DFT results

DD-PBE0 on HSE06 geometries predicts that F on O's site next to N on O's site in HfO2 (Pca21) (charge -1, spin 1/2, on the O site with 3 Hf at a mean 2.10 Å and the O site with 4 Hf at a mean 2.18 Å, about C1 symmetry, nucleus: Hf with 7 O at 2.06 to 2.20 Å, 3.3 Å from the atom with the most spin) (remark: hardly checked against measurements for such a metal; this charge is never the stable one; the electron may be partly the host's own; the orbital term is left out, and may be large; the isotropic part lacks core polarization) has an isotropic hyperfine coupling constant of ¹⁷⁷Hf of -9.85 MHz and a ¹⁷⁷Hf dipolar HFC A_dip (A∥ = A_iso + 2A_dip) of 2.31 MHz.